Relaxed structures from a DFT study of H2 adsorbed on Ir(211) precovered with 2.2 (EtCp) per nm²

They can include metastable forms and reference structures, such as a clean host or a free molecule. Learned potentials proposed many of the starting structures, and made any amorphous part.

A slab (C28H38Ir120), relaxed in rev-vdW-DF2 with the first 60 atoms held:
186
Lattice="13.643 0 0 -2.7286 13.3674 0 0 0 27.5" pbc="T T F"
Ir 6.822 0 6
Ir -0.273 1.337 6
Ir 6.276 2.674 6
Ir -0.819 4.01 6
Ir 5.73 5.347 6
Ir -1.364 6.684 6
Ir 5.184 8.02 6
Ir -1.91 9.357 6
Ir 4.639 10.694 6
Ir -2.456 12.031 6
Ir 2.183 0.446 6.788
Ir 8.732 1.782 6.788
Ir 1.637 3.119 6.788
Ir 8.186 4.456 6.788
Ir 1.091 5.792 6.788
Ir 7.64 7.129 6.788
Ir 0.546 8.466 6.788
Ir 7.094 9.803 6.788
Ir 0 11.139 6.788
Ir 6.549 12.476 6.788
Ir 11.187 0.891 7.575
Ir 4.093 2.228 7.575
Ir 10.642 3.565 7.575
Ir 3.547 4.901 7.575
Ir 10.096 6.238 7.575
Ir 3.002 7.575 7.575
Ir 9.55 8.912 7.575
Ir 2.456 10.248 7.575
Ir 9.004 11.585 7.575
Ir 1.91 12.922 7.575
Ir 0 0 8.363
Ir 6.549 1.337 8.363
Ir -0.546 2.674 8.363
Ir 6.003 4.01 8.363
Ir -1.091 5.347 8.363
Ir 5.457 6.684 8.363
Ir -1.637 8.02 8.363
Ir 4.912 9.357 8.363
Ir -2.183 10.694 8.363
Ir 4.366 12.031 8.363
Ir 9.004 0.446 9.151
Ir 1.91 1.782 9.151
Ir 8.459 3.119 9.151
Ir 1.364 4.456 9.151
Ir 7.913 5.792 9.151
Ir 0.819 7.129 9.151
Ir 7.367 8.466 9.151
Ir 0.273 9.803 9.151
Ir 6.822 11.139 9.151
Ir -0.273 12.476 9.151
Ir 4.366 0.891 9.938
Ir 10.914 2.228 9.938
Ir 3.82 3.565 9.938
Ir 10.369 4.901 9.938
Ir 3.274 6.238 9.938
Ir 9.823 7.575 9.938
Ir 2.729 8.912 9.938
Ir 9.277 10.248 9.938
Ir 2.183 11.585 9.938
Ir 8.732 12.922 9.938
Ir 13.346 1.34 10.725
Ir 6.247 2.674 10.713
Ir 12.804 4.003 10.716
Ir 5.703 5.341 10.723
Ir 12.252 6.672 10.725
Ir 5.16 8.023 10.724
Ir 11.704 9.358 10.712
Ir 4.618 10.687 10.715
Ir 11.16 12.025 10.723
Ir 4.066 13.356 10.725
Ir 8.165 4.455 11.446
Ir -0.021 11.14 11.446
Ir 2.163 0.448 11.451
Ir 8.7 1.769 11.459
Ir 1.61 3.125 11.482
Ir 1.072 5.777 11.485
Ir 7.62 7.131 11.451
Ir 0.514 8.453 11.458
Ir 7.068 9.809 11.482
Ir 6.528 12.46 11.485
Ir 11.201 0.88 12.271
Ir 4.097 2.223 12.317
Ir 10.638 3.58 12.278
Ir 3.547 4.894 12.277
Ir 10.101 6.243 12.299
Ir 3.015 7.564 12.271
Ir 9.554 8.906 12.316
Ir 2.452 10.262 12.279
Ir 9.004 11.577 12.277
Ir 1.916 12.927 12.299
Ir 6.54 1.353 13.097
Ir -0.546 2.675 13.15
Ir 6.01 4.007 13.133
Ir -1.09 5.337 13.101
Ir 5.459 6.681 13.127
Ir 11.997 8.036 13.097
Ir 4.915 9.359 13.144
Ir -2.176 10.691 13.133
Ir 4.367 12.021 13.102
Ir -2.727 13.365 13.125
Ir 7.856 5.772 13.747
Ir -0.33 12.456 13.747
Ir 8.962 0.467 13.777
Ir 1.879 1.754 13.761
Ir 8.437 3.114 13.771
Ir 0.775 7.151 13.776
Ir 7.337 8.436 13.761
Ir 0.249 9.798 13.77
Ir 1.306 4.465 13.947
Ir 6.764 11.148 13.946
Ir 10.817 2.22 14.492
Ir 3.753 3.542 14.543
Ir 3.204 6.273 14.535
Ir 2.634 8.908 14.489
Ir 9.21 10.225 14.542
Ir 8.662 12.958 14.535
Ir 4.274 0.857 14.604
Ir 10.316 4.857 14.588
Ir 9.733 7.54 14.604
Ir 2.127 11.54 14.589
H 7.844 0.229 15.835
H -0.334 6.932 15.832
C 1.613 4.57 16.14
C 7.069 11.248 16.142
C 2.698 3.568 16.397
C 2.279 5.893 16.415
C 8.154 10.244 16.398
C 7.74 12.569 16.414
C 3.616 0.012 16.532
H 7.103 2.52 16.476
C 9.519 5.27 16.543
C 9.082 6.696 16.534
H 4.034 8.551 16.536
H -1.063 9.22 16.486
C 1.318 11.952 16.54
C 3.953 4.255 16.596
H 0.624 4.38 16.579
C 10.966 5.276 16.639
C 3.697 5.712 16.628
C 9.411 10.928 16.599
H 6.081 11.06 16.581
C 2.765 11.949 16.646
C 9.159 12.383 16.615
C 4.797 0.824 16.712
C 11.407 6.653 16.702
C 10.259 7.514 16.712
C 3.213 13.324 16.706
H 9.93 0.062 16.811
H 2.611 0.313 16.827
C 7.343 0.393 16.837
H 2.467 2.574 16.784
H 5.622 6.599 16.808
H 1.732 6.751 16.798
H 8.076 6.991 16.831
C -0.835 7.09 16.836
H 7.92 9.248 16.778
H -2.543 13.235 16.846
H 8.876 4.474 16.919
H 0.669 11.158 16.91
H 11.585 4.449 16.989
H 3.377 11.119 17.001
H 12.508 1.005 17.092
H 4.821 1.833 17.114
H 4.836 3.842 17.09
H 10.278 8.523 17.116
H 10.295 10.51 17.085
C 7.543 1.851 17.235
C -0.632 8.544 17.245
H 8.616 2.086 17.291
C 4.657 6.627 17.348
H 0.442 8.775 17.31
C 10.099 13.338 17.301
H -0.31 6.396 17.515
C 4.208 8.073 17.524
H 5.14 13.072 17.522
H 4.978 8.66 18.047
H 3.275 8.143 18.105
H 7.089 2.072 18.215
H -1.092 8.761 18.223
H 4.851 6.184 18.345
H 10.952 2.398 18.432
C 10.179 13.094 18.815
H 10.548 12.082 19.039
H 10.788 2.72 19.092
H -0.053 0.447 19.291
H 9.189 13.202 19.285

A slab (C28H38Ir120), relaxed in rev-vdW-DF2 with the first 60 atoms held:
186
Lattice="13.643 0 0 -2.7286 13.3674 0 0 0 27.5" pbc="T T F"
Ir 6.822 0 6
Ir -0.273 1.337 6
Ir 6.276 2.674 6
Ir -0.819 4.01 6
Ir 5.73 5.347 6
Ir -1.364 6.684 6
Ir 5.184 8.02 6
Ir -1.91 9.357 6
Ir 4.639 10.694 6
Ir -2.456 12.031 6
Ir 2.183 0.446 6.788
Ir 8.732 1.782 6.788
Ir 1.637 3.119 6.788
Ir 8.186 4.456 6.788
Ir 1.091 5.792 6.788
Ir 7.64 7.129 6.788
Ir 0.546 8.466 6.788
Ir 7.094 9.803 6.788
Ir 0 11.139 6.788
Ir 6.549 12.476 6.788
Ir 11.187 0.891 7.575
Ir 4.093 2.228 7.575
Ir 10.642 3.565 7.575
Ir 3.547 4.901 7.575
Ir 10.096 6.238 7.575
Ir 3.002 7.575 7.575
Ir 9.55 8.912 7.575
Ir 2.456 10.248 7.575
Ir 9.004 11.585 7.575
Ir 1.91 12.922 7.575
Ir 0 0 8.363
Ir 6.549 1.337 8.363
Ir -0.546 2.674 8.363
Ir 6.003 4.01 8.363
Ir -1.091 5.347 8.363
Ir 5.457 6.684 8.363
Ir -1.637 8.02 8.363
Ir 4.912 9.357 8.363
Ir -2.183 10.694 8.363
Ir 4.366 12.031 8.363
Ir 9.004 0.446 9.151
Ir 1.91 1.782 9.151
Ir 8.459 3.119 9.151
Ir 1.364 4.456 9.151
Ir 7.913 5.792 9.151
Ir 0.819 7.129 9.151
Ir 7.367 8.466 9.151
Ir 0.273 9.803 9.151
Ir 6.822 11.139 9.151
Ir -0.273 12.476 9.151
Ir 4.366 0.891 9.938
Ir 10.914 2.228 9.938
Ir 3.82 3.565 9.938
Ir 10.369 4.901 9.938
Ir 3.274 6.238 9.938
Ir 9.823 7.575 9.938
Ir 2.729 8.912 9.938
Ir 9.277 10.248 9.938
Ir 2.183 11.585 9.938
Ir 8.732 12.922 9.938
Ir 6.797 0 10.724
Ir 13.341 1.337 10.716
Ir 6.253 2.666 10.719
Ir 12.796 4.005 10.726
Ir 5.705 5.338 10.72
Ir 12.254 6.684 10.724
Ir 5.155 8.021 10.716
Ir 11.71 9.349 10.72
Ir 4.611 10.689 10.725
Ir 11.162 12.022 10.72
Ir 1.615 3.117 11.448
Ir 7.073 9.801 11.447
Ir 2.158 0.436 11.452
Ir 8.703 1.784 11.481
Ir 8.163 4.438 11.484
Ir 1.071 5.795 11.455
Ir 7.616 7.12 11.451
Ir 0.516 8.468 11.482
Ir -0.023 11.122 11.485
Ir 6.528 12.479 11.455
Ir 11.189 0.891 12.318
Ir 4.084 2.254 12.296
Ir 10.641 3.553 12.279
Ir 3.552 4.907 12.277
Ir 10.111 6.222 12.277
Ir 3.004 7.574 12.315
Ir 9.542 8.941 12.296
Ir 2.456 10.237 12.278
Ir 9.008 11.589 12.28
Ir 1.925 12.905 12.277
Ir 13.637 0.005 13.098
Ir 6.544 1.332 13.14
Ir -0.541 2.669 13.14
Ir 6.007 4.005 13.093
Ir -1.088 5.337 13.133
Ir 5.452 6.689 13.098
Ir 12 8.016 13.144
Ir 4.916 9.352 13.139
Ir -2.178 10.688 13.092
Ir 4.371 12.021 13.134
Ir 1.315 4.434 13.748
Ir 8.969 0.412 13.768
Ir 1.883 1.771 13.77
Ir 7.874 5.823 13.758
Ir 0.783 7.096 13.767
Ir 7.342 8.458 13.767
Ir 6.773 11.116 13.752
Ir -0.312 12.504 13.76
Ir 8.398 3.11 13.917
Ir 0.213 9.798 13.924
Ir 4.268 0.87 14.491
Ir 9.724 7.55 14.491
Ir 2.649 8.879 14.55
Ir 2.097 11.602 14.547
Ir 10.834 2.198 14.555
Ir 3.783 3.511 14.644
Ir 10.275 4.922 14.55
Ir 3.219 6.188 14.559
Ir 8.677 12.871 14.56
Ir 9.244 10.193 14.65
C 8.611 3.176 16.099
C 0.448 9.872 16.106
H -2.053 11.193 16.14
H 6.107 4.504 16.189
C 5.027 4.574 16.286
C 10.512 11.267 16.256
C 9.795 12.56 16.344
C 9.707 2.192 16.379
C 9.244 4.508 16.388
C 4.304 5.865 16.367
C 1.528 8.871 16.376
C 1.104 11.195 16.4
H 7.624 2.96 16.529
H -0.54 9.672 16.543
H 6.249 10.274 16.542
H 5.591 0.477 16.582
C 10.94 2.894 16.638
H 0.719 3.698 16.562
C 2.91 5.53 16.59
H 7.38 8.026 16.595
C 2.774 9.552 16.626
C 8.406 12.227 16.603
H 13.03 0.107 16.662
H 9.476 1.188 16.736
C 4.167 3.515 16.741
C 2.825 4.039 16.663
C 10.658 4.35 16.654
H 4.804 6.778 16.695
H 1.283 7.87 16.73
C 9.662 10.214 16.747
C 8.321 10.74 16.717
C 2.516 11.012 16.657
H 8.66 5.356 16.753
H 0.529 12.046 16.769
H 1.676 2.253 16.868
H 4.436 11.902 16.907
C 1.591 3.322 17.126
H 12.565 5.226 17.068
H 2.203 6.146 17.15
H 3.632 9.116 17.146
H 9.983 9.253 17.146
H 11.806 2.47 17.154
H 4.47 2.553 17.154
H 11.212 6.352 17.157
C 7.08 10.081 17.247
H 7.713 12.849 17.174
C 11.521 5.324 17.412
C 3.454 11.923 17.412
C 7.185 8.586 17.525
C 5.725 0.001 17.577
H 1.712 0.136 18
H 6.246 8.21 17.959
H 4.77 0.067 18.122
H 6.476 0.587 18.129
H 7.993 8.36 18.239
H 6.811 10.615 18.181
H 3.615 11.476 18.413
C 1.364 3.494 18.635
H -1.068 13.242 18.703
H 1.228 4.553 18.904
C 11.437 5.107 18.93
H 0.465 2.948 18.956
H 2.219 3.107 19.21
H 11.751 4.09 19.209
H 10.406 5.248 19.289
H 12.085 5.818 19.464

A slab (C28H38Ir120), relaxed in rev-vdW-DF2 with the first 60 atoms held:
186
Lattice="13.643 0 0 -2.7286 13.3674 0 0 0 27.5" pbc="T T F"
Ir 6.822 0 6
Ir -0.273 1.337 6
Ir 6.276 2.674 6
Ir -0.819 4.01 6
Ir 5.73 5.347 6
Ir -1.364 6.684 6
Ir 5.184 8.02 6
Ir -1.91 9.357 6
Ir 4.639 10.694 6
Ir -2.456 12.031 6
Ir 2.183 0.446 6.788
Ir 8.732 1.782 6.788
Ir 1.637 3.119 6.788
Ir 8.186 4.456 6.788
Ir 1.091 5.792 6.788
Ir 7.64 7.129 6.788
Ir 0.546 8.466 6.788
Ir 7.094 9.803 6.788
Ir 0 11.139 6.788
Ir 6.549 12.476 6.788
Ir 11.187 0.891 7.575
Ir 4.093 2.228 7.575
Ir 10.642 3.565 7.575
Ir 3.547 4.901 7.575
Ir 10.096 6.238 7.575
Ir 3.002 7.575 7.575
Ir 9.55 8.912 7.575
Ir 2.456 10.248 7.575
Ir 9.004 11.585 7.575
Ir 1.91 12.922 7.575
Ir 0 0 8.363
Ir 6.549 1.337 8.363
Ir -0.546 2.674 8.363
Ir 6.003 4.01 8.363
Ir -1.091 5.347 8.363
Ir 5.457 6.684 8.363
Ir -1.637 8.02 8.363
Ir 4.912 9.357 8.363
Ir -2.183 10.694 8.363
Ir 4.366 12.031 8.363
Ir 9.004 0.446 9.151
Ir 1.91 1.782 9.151
Ir 8.459 3.119 9.151
Ir 1.364 4.456 9.151
Ir 7.913 5.792 9.151
Ir 0.819 7.129 9.151
Ir 7.367 8.466 9.151
Ir 0.273 9.803 9.151
Ir 6.822 11.139 9.151
Ir -0.273 12.476 9.151
Ir 4.366 0.891 9.938
Ir 10.914 2.228 9.938
Ir 3.82 3.565 9.938
Ir 10.369 4.901 9.938
Ir 3.274 6.238 9.938
Ir 9.823 7.575 9.938
Ir 2.729 8.912 9.938
Ir 9.277 10.248 9.938
Ir 2.183 11.585 9.938
Ir 8.732 12.922 9.938
Ir 6.797 0.003 10.723
Ir 13.341 1.338 10.714
Ir 6.255 2.666 10.714
Ir 12.797 4.005 10.724
Ir 5.703 5.336 10.723
Ir 12.255 6.686 10.725
Ir 5.155 8.022 10.712
Ir 11.713 9.349 10.717
Ir 4.611 10.688 10.722
Ir 11.16 12.02 10.726
Ir 1.615 3.119 11.447
Ir 7.074 9.803 11.445
Ir 2.151 0.432 11.459
Ir 8.706 1.788 11.481
Ir 8.166 4.441 11.483
Ir 1.071 5.795 11.451
Ir 7.608 7.117 11.457
Ir 0.519 8.471 11.483
Ir -0.021 11.123 11.485
Ir 6.529 12.479 11.451
Ir 11.192 0.89 12.321
Ir 4.088 2.24 12.277
Ir 10.642 3.557 12.28
Ir 3.552 4.906 12.297
Ir 10.111 6.228 12.273
Ir 3.005 7.569 12.316
Ir 9.547 8.928 12.278
Ir 2.455 10.241 12.277
Ir 9.01 11.591 12.3
Ir 1.922 12.909 12.271
Ir 13.635 0.016 13.099
Ir 6.549 1.336 13.141
Ir -0.54 2.67 13.136
Ir 6.003 4.002 13.096
Ir -1.09 5.343 13.128
Ir 5.448 6.7 13.094
Ir 4.918 9.354 13.132
Ir -2.182 10.683 13.103
Ir 4.367 12.028 13.127
Ir -1.636 8.021 13.15
Ir 1.311 4.436 13.749
Ir 6.764 11.119 13.747
Ir 8.974 0.416 13.76
Ir 1.888 1.777 13.772
Ir 7.869 5.818 13.773
Ir 0.79 7.098 13.763
Ir 7.345 8.463 13.769
Ir -0.316 12.496 13.777
Ir 8.395 3.125 13.926
Ir 0.216 9.81 13.948
Ir 4.272 0.886 14.489
Ir 10.285 4.935 14.539
Ir 9.724 7.568 14.492
Ir 2.665 8.888 14.542
Ir 2.114 11.619 14.535
Ir 10.836 2.208 14.555
Ir 3.781 3.522 14.583
Ir 3.186 6.202 14.607
Ir 9.218 10.203 14.591
Ir 8.643 12.889 14.602
H 6.777 5.656 15.819
H -1.42 12.197 15.837
C 8.638 3.219 16.11
C 0.529 9.91 16.141
C 9.728 2.226 16.388
H 0.165 3.49 16.368
C 9.294 4.542 16.389
C 1.616 8.91 16.397
C 1.194 11.234 16.416
H 5.691 0.528 16.525
H 0.639 1.118 16.504
H 7.645 3.024 16.538
C 2.56 5.338 16.545
H 6.02 7.935 16.465
C 8.398 10.626 16.54
C 7.997 12.062 16.533
C 10.97 2.92 16.629
C 3.03 3.922 16.552
C 4.477 3.962 16.621
C 10.704 4.377 16.642
C 2.871 9.6 16.594
H -0.459 9.717 16.58
C 2.612 11.055 16.626
C 4.885 5.348 16.689
C 3.718 6.183 16.713
C 9.844 10.593 16.655
C 10.321 11.956 16.713
C 9.196 12.85 16.707
H 9.498 1.228 16.763
H 8.749 5.406 16.763
H 1.549 5.615 16.843
C 6.274 5.811 16.823
H 1.387 7.916 16.783
H 4.54 11.936 16.808
H 0.647 12.092 16.802
C -1.911 12.356 16.846
H 7 12.38 16.839
H 2.422 3.11 16.945
H -1.098 5.453 16.9
H 7.731 9.844 16.901
H 5.118 3.147 16.959
H 10.436 9.749 17.01
H 11.971 0.494 17.101
H 11.831 2.496 17.143
H 0.228 3.518 17.12
H 3.718 7.191 17.119
H 3.756 9.188 17.084
H 11.09 6.378 17.247
C 6.456 7.268 17.227
C 1.053 0.434 17.262
H 2.132 0.646 17.331
H 7.528 7.511 17.297
C 3.574 11.97 17.345
C 11.553 5.384 17.374
C 5.858 0.052 17.515
H 6.807 5.126 17.506
H -1.4 11.643 17.516
H 6.629 0.637 18.041
H 4.923 0.127 18.092
H 0.594 0.66 18.238
H 5.989 7.482 18.202
H 3.764 11.53 18.345
C 11.701 5.054 18.866
H 12.212 4.091 19.016
H 10.717 4.99 19.356
H 12.288 5.829 19.38

A slab (C28H38Ir120), relaxed in rev-vdW-DF2 with the first 60 atoms held:
186
Lattice="13.643 0 0 -2.7286 13.3674 0 0 0 27.5" pbc="T T F"
Ir 6.822 0 6
Ir -0.273 1.337 6
Ir 6.276 2.674 6
Ir -0.819 4.01 6
Ir 5.73 5.347 6
Ir -1.364 6.684 6
Ir 5.184 8.02 6
Ir -1.91 9.357 6
Ir 4.639 10.694 6
Ir -2.456 12.031 6
Ir 2.183 0.446 6.788
Ir 8.732 1.782 6.788
Ir 1.637 3.119 6.788
Ir 8.186 4.456 6.788
Ir 1.091 5.792 6.788
Ir 7.64 7.129 6.788
Ir 0.546 8.466 6.788
Ir 7.094 9.803 6.788
Ir 0 11.139 6.788
Ir 6.549 12.476 6.788
Ir 11.187 0.891 7.575
Ir 4.093 2.228 7.575
Ir 10.642 3.565 7.575
Ir 3.547 4.901 7.575
Ir 10.096 6.238 7.575
Ir 3.002 7.575 7.575
Ir 9.55 8.912 7.575
Ir 2.456 10.248 7.575
Ir 9.004 11.585 7.575
Ir 1.91 12.922 7.575
Ir 0 0 8.363
Ir 6.549 1.337 8.363
Ir -0.546 2.674 8.363
Ir 6.003 4.01 8.363
Ir -1.091 5.347 8.363
Ir 5.457 6.684 8.363
Ir -1.637 8.02 8.363
Ir 4.912 9.357 8.363
Ir -2.183 10.694 8.363
Ir 4.366 12.031 8.363
Ir 9.004 0.446 9.151
Ir 1.91 1.782 9.151
Ir 8.459 3.119 9.151
Ir 1.364 4.456 9.151
Ir 7.913 5.792 9.151
Ir 0.819 7.129 9.151
Ir 7.367 8.466 9.151
Ir 0.273 9.803 9.151
Ir 6.822 11.139 9.151
Ir -0.273 12.476 9.151
Ir 4.366 0.891 9.938
Ir 10.914 2.228 9.938
Ir 3.82 3.565 9.938
Ir 10.369 4.901 9.938
Ir 3.274 6.238 9.938
Ir 9.823 7.575 9.938
Ir 2.729 8.912 9.938
Ir 9.277 10.248 9.938
Ir 2.183 11.585 9.938
Ir 8.732 12.922 9.938
Ir 13.346 1.34 10.724
Ir 6.247 2.674 10.713
Ir 12.804 4.003 10.716
Ir 5.703 5.341 10.723
Ir 12.252 6.672 10.725
Ir 5.16 8.024 10.724
Ir 11.704 9.358 10.712
Ir 4.618 10.687 10.715
Ir 11.16 12.025 10.723
Ir 4.066 13.356 10.725
Ir 8.165 4.456 11.446
Ir -0.021 11.14 11.446
Ir 2.163 0.448 11.451
Ir 8.7 1.769 11.459
Ir 1.61 3.125 11.482
Ir 1.072 5.777 11.485
Ir 7.62 7.131 11.451
Ir 0.514 8.453 11.458
Ir 7.068 9.809 11.482
Ir 6.529 12.46 11.485
Ir 11.201 0.88 12.271
Ir 4.097 2.223 12.317
Ir 10.638 3.58 12.278
Ir 3.547 4.894 12.277
Ir 10.101 6.243 12.298
Ir 3.015 7.564 12.271
Ir 9.554 8.906 12.316
Ir 2.452 10.262 12.279
Ir 9.004 11.577 12.276
Ir 1.916 12.927 12.299
Ir 6.54 1.353 13.097
Ir -0.546 2.675 13.15
Ir 6.01 4.007 13.133
Ir -1.09 5.337 13.101
Ir 5.459 6.681 13.127
Ir 11.997 8.036 13.096
Ir 4.915 9.359 13.144
Ir -2.176 10.69 13.133
Ir 4.367 12.021 13.102
Ir -2.727 13.365 13.125
Ir 7.856 5.772 13.748
Ir -0.33 12.456 13.746
Ir 8.962 0.467 13.777
Ir 1.879 1.754 13.761
Ir 8.437 3.114 13.771
Ir 0.775 7.151 13.776
Ir 7.338 8.436 13.761
Ir 0.249 9.798 13.77
Ir 1.306 4.465 13.947
Ir 6.764 11.149 13.947
Ir 10.816 2.22 14.492
Ir 3.753 3.542 14.543
Ir 3.204 6.273 14.535
Ir 2.634 8.908 14.489
Ir 9.21 10.225 14.542
Ir 8.662 12.959 14.535
Ir 4.274 0.857 14.604
Ir 10.317 4.857 14.587
Ir 9.733 7.541 14.604
Ir 2.128 11.54 14.589
H 7.845 0.231 15.835
H -0.334 6.936 15.829
C 1.613 4.569 16.14
C 7.072 11.251 16.143
C 2.698 3.567 16.397
C 2.28 5.892 16.415
C 8.155 10.245 16.398
C 7.745 12.571 16.415
C 3.617 0.011 16.532
H 7.099 2.522 16.476
C 9.521 5.27 16.543
C 9.083 6.696 16.535
H 4.031 8.551 16.537
H -1.063 9.224 16.483
C 1.319 11.951 16.541
C 3.953 4.255 16.596
H 0.624 4.38 16.579
C 10.969 5.279 16.638
C 3.697 5.711 16.628
C 9.413 10.927 16.598
H 6.083 11.064 16.583
C 2.766 11.95 16.645
C 9.164 12.383 16.614
C 4.797 0.825 16.712
C 11.408 6.656 16.7
C 10.259 7.516 16.712
C 3.213 13.325 16.706
H 9.936 0.064 16.813
H 2.611 0.312 16.827
C 7.343 0.396 16.837
H 2.467 2.574 16.784
H 5.622 6.599 16.806
H 1.732 6.751 16.797
H 8.076 6.991 16.831
C -0.835 7.094 16.833
H 7.921 9.25 16.778
H -2.535 13.228 16.834
H 8.88 4.474 16.921
H 0.671 11.157 16.911
H 11.59 4.454 16.987
H 3.379 11.12 17
H 12.521 1.004 17.086
H 4.82 1.833 17.115
H 4.836 3.842 17.09
H 10.276 8.524 17.116
H 10.297 10.508 17.083
C 7.541 1.853 17.235
C -0.632 8.548 17.242
H 8.614 2.09 17.289
C 4.658 6.627 17.347
H 0.442 8.779 17.307
C 10.11 13.336 17.294
H -0.309 6.401 17.513
C 4.208 8.073 17.524
H 5.141 13.075 17.522
H 4.979 8.66 18.046
H 3.276 8.141 18.108
H 7.089 2.074 18.215
H -1.092 8.766 18.219
H 10.941 2.418 18.344
H 4.854 6.183 18.344
C 10.197 13.095 18.808
H 10.561 12.081 19.032
H 10.842 2.621 19.062
H -0.029 0.445 19.278
H 9.21 13.209 19.282
